First-principles data

| formula | space group | system | method | remark | result |
|---|---|---|---|---|---|
| amorphous In-Ga-Zn oxide (In:Ga:Zn = 1:3:6) | - | O atom (bonded to 1 Ga and 3 Zn; 3.07 Å from the defect) at an O vacancy (charge +2; the missing O was bonded to 4 Zn; nearest metals Zn at 2.2 Å, Zn at 2.3 Å, Zn at 2.5 Å, Zn at 2.6 Å and Zn at 2.7 Å) | LAK on r²SCAN geometries | such values missed their lab check; a learned potential made the glass | quadrupole coupling C_Q of ¹⁷O 3.20 MHz |
| aqueous oxidation of the Si-Sb bond of SiH2(OH)-SbH2 (a cluster model of antimony-doped silicon) by H2O2 | - | stepwise oxidation mechanism, 3 additional explicit waters, etchant concentration 1 mol/L | ωB97M-V/SMD//B3LYP-D4 | this method missed its lab check | gas-phase electronic part of the Gibbs energy barrier at 25 °C 2.8 kJ/mol; continuum solvation part of the Gibbs energy barrier at 25 °C 32.4 kJ/mol; zero-point part of the Gibbs energy barrier at 25 °C -1.2 kJ/mol; thermal enthalpy part of the Gibbs energy barrier at 25 °C -1.7 kJ/mol; entropic (-TΔS) part of the Gibbs energy barrier at 25 °C 53.3 kJ/mol |
| BHF* dissociation to BH* + F* at the (111) surface of iridium | - | - | rev-vdW-DF2 | this method missed its lab check; only an estimate, as no saddle converged | activation barrier from the adsorbed reactant 0.89 eV |
| (101)-twinned MnP-type NiSi with Si replaced by C at the twin boundary | - | areal solute density 0.99 atoms/nm² | PBEsol + Landauer transport | the same calculation in r2SCAN missed its lab check on pure metals' clean boundaries; a lower structure may exist; may not be converged | specific resistance added to the clean boundary's 0.44 fΩ m²; specific resistance 2.05 fΩ m²; mean electron reflection probability 56.4 %; Landauer conductance per area 0.2757 ×10¹⁵ S/m² |
| free-standing ZrO2 slab (parent phase: tetragonal P42/nmc, orientation: (110), cation layers: 6) | - | Miller indices referred to a 3.6 × 3.6 × 5.2 Å cell, 2 HCl adsorbed per 26 Å² surface cell on each side | HSE06 on r²SCAN+rVV10 geometries | not checked against measurements; it may have no barrier to the lower form; sensitive to the arrangement of H; only metastable; the k-mesh can miss a band edge | electron affinity (from the bulk band edge, mean of both faces) 4.04 eV |
| ZrSi2 | Cmcm | r2SCAN structure, axes c < a < b | HSE06 + Boltzmann transport with a constant mean free path | not checked against measurements | transverse orbital magnetoresistance Δρ/ρ (averaged over three axes, with field times mean free path at 100 T nm) 1.5 %; transverse orbital magnetoresistance Δρ/ρ (averaged over three axes, with field times mean free path at 1000 T nm) 49 %; longitudinal orbital magnetoresistance Δρ/ρ (averaged over three axes, with field times mean free path at 100 T nm) 0.92 %; longitudinal orbital magnetoresistance Δρ/ρ (averaged over three axes, with field times mean free path at 1000 T nm) 28 % |
| Br atom transfer from adsorbed Al(CH3)Br2 to the Al-terminated Al3Ti(110) surface, leaving Al(CH3)Br* | - | - | r²SCAN+rVV10//rev-vdW-DF2 | the same calculation in rev-vdW-DF2 missed its lab check | activation barrier from the adsorbed reactant 0.15 eV; energy of the transition state relative to the gas-phase reactant -1.81 eV |
| conversion of SiI* + H* to HI* + Si* over δ-Ni2Si(100) with Ni termination (b the shortest axis, c the longest) | - | - | harmonic transition-state theory on rev-vdW-DF2 | this method missed its lab check on barriers; a bond is so stretched that an adsorbate may be little more than its pieces; a lower path, on which other bonds change too, may exist | log10 of the forward rate constant in s⁻¹ (200 °C, per site at unit coverages) -0.5; log10 of the forward rate constant in s⁻¹ (300 °C, per site at unit coverages) 1.8; log10 of the forward rate constant in s⁻¹ (400 °C, per site at unit coverages) 3.4 |
| perovskite PbTiO3 | - | (001) film at +3% biaxial strain, space group Amm2, pseudocubic axes a ≤ b, single domain at 0 K and fixed strain | DFT (LDA) | the same calculation in r2SCAN+rVV10 missed its lab check; functionals give different space groups; the cell is polar, so this may be a frozen ferroelectric's response | mean static permittivity 148; static permittivity normal to the film 114; static permittivity along a 164; static permittivity along b 164; static permittivity along c 114 |
| wurtzite AlN with In on 4.17% of the cation sites and Gd on 4.17% of the cation sites | - | stress-free, one quasi-random Al44In2Gd2N48 cell | DFT-r2SCAN | not checked against measurements | lattice constant a 3.157 Å; lattice constant c 5.044 Å |
| reaction MoH2Cp2* → MoHCp2* + H* on Si-terminated tetragonal MoSi2(112) precovered with 15.7 Si per nm² | - | surface cell area 1.65 nm² | harmonic transition-state theory on optB88-vdW//rev-vdW-DF2 | the same calculation in rev-vdW-DF2 missed its lab check on clean surfaces' barriers; the surface itself rearranges; the layer rearranges into a lower form than its reference; an adsorbed state may be short-lived; the barrier may be far too high, as the path may not begin at the reactant's lowest pose; the search may have missed a lower arrangement of the layer; the layer is metastable; may be too fast, as any rise to the separated fragments isn't counted | log10 of the forward rate constant in s⁻¹ (200 °C) -4.6; log10 of the forward rate constant in s⁻¹ (300 °C) -1.6; log10 of the forward rate constant in s⁻¹ (400 °C) 0.6 |
| an isolated pair of neutral Ti and As atoms | - | lowest electronic state found, spin-unrestricted | scalar-relativistic r²SCAN | - | net number of unpaired spins (0.25 Å apart) 1; net number of unpaired spins (0.3 Å apart) 1; net number of unpaired spins (0.35 Å apart) 1; net number of unpaired spins (0.4 Å apart) 1; net number of unpaired spins (0.45 Å apart) 1; net number of unpaired spins (0.5 Å apart) 1 |